Computed values

formula	case	theory	remark	E_ads of the molecule (negative = bound) [eV]
bare W(110) surface	(cyclopentadienyl)tris(dimethylamido)hafnium adsorbed on a full inhibitor layer of aniline (bound by aniline → C6H6N* + ½ H2; 2.0 per nm²), less one molecule per cell,, A = 1.48 nm² per cell	optB88-vdW//r2SCAN+rVV10	not checked against measurements	-1.92
amorphous SiO₂ with 4.1 OH/nm²	MoO2Cl2 adsorbed on a full inhibitor layer of 1,2,4-triazole (bound by triazole + OH* → C2H2N3* + H2O; 3.4 per nm²), less one molecule per cell,, A = 1.45 nm² per cell	optB88-vdW//r2SCAN+rVV10	not checked against measurements; one patch of a glass that a learned potential made; the slab has a lower form	-1.09
bare Ru(0001) surface	tetrakis(dimethylamido)hafnium adsorbed on a full inhibitor layer of benzaldehyde (bound by benzaldehyde → C7H5O* + ½ H2; 2.5 per nm²), A = 1.57 nm² per cell	rev-vdW-DF2//r2SCAN+rVV10	not checked against measurements	-0.78
a-Si₃N₄ slab terminated by NH₂ (4.3 nm⁻²) and NH (4.3 nm⁻²)	bis(ethylcyclopentadienyl)ruthenium adsorbed on a full inhibitor layer of benzoic acid (bound by PhCOOH + NH2* → C7H5O2* + NH3; 4.3 per nm²), A = 1.16 nm² per cell	optB88-vdW//r2SCAN+rVV10	not checked against measurements; one patch of a glass that a learned potential made; the slab has a lower form	-0.92